DFT results

- NbTaP$_2$ [#8]: DFT-PBE (remark: doubtful: it includes the strain energy of another functional's geometry) E$_{form}$ -1.00 eV/atom
- IrPtSi2 [Pmc21]: rev-vdW-DF2 (remark: doubtful: it includes the strain energy of another functional's geometry) E$_{form}$ -0.70 eV/atom
- Sn$_4$Cu [#68]: PET-MAD-S 1.6 (machine-learned potential) (remark: doubtful) E$_{form}$ 0.11 eV/atom
- Ga$_{10}$Sb$_7$PAs$_2$ [#6]: PET-MAD-S 1.6 (machine-learned potential) E$_{form}$ -0.27 eV/atom
- SnCuO$_2$ [#99]: MACE-MPA-0 (machine-learned potential) (remark: doubtful: it includes the strain energy of another functional's geometry) E$_{form}$ -0.95 eV/atom
- niobium phosphide (NbP) [#109]: DFT-PBE E$_{form}$ -1.05 eV/atom
- Nb2O5 [Pmmn]: DFT-PBEsol E$_{form}$ -2.74 eV/atom; vs measured: Nb2O5 (phase not stated): formation enthalpy -454.7 kcal/mol (298 K)
- Cd4Hg2Se5S [P3m1]: DFT-PBE E$_{form}$ -0.48 eV/atom
- InMgMn$_6$C$_2$ [#225]: PET-OMat-S (machine-learned potential) E$_{form}$ -0.06 eV/atom
- In2SeS [P21/m], sheet, 1 layer: PBE+D3(BJ) E$_{form}$ -0.39 eV/atom
- Ni$_3$Cu$_3$SeS$_5$ [#156]: DFT-PBEsol E$_{form}$ -0.24 eV/atom
- Sn$_2$Te$_2$SSe [#8]: RPBE+D3+SOC (remark: doubtful: it includes the strain energy of another functional's geometry) E$_{form}$ -0.22 eV/atom
- GaAl$_2$Sb$_3$ [#9]: DFT-r2SCAN E$_{form}$ -0.24 eV/atom
- Sc$_4$YN$_5$ [#71]: PET-MAD-S 1.6 (machine-learned potential) E$_{form}$ -2.14 eV/atom
- Mg3ZnSn2Ge2N8 [P1]: PW91 (remark: doubtful: it includes the strain energy of another functional's geometry) E$_{form}$ -0.37 eV/atom
- CuZn$_4$Sr [#65]: DFT-PBEsol E$_{form}$ -0.19 eV/atom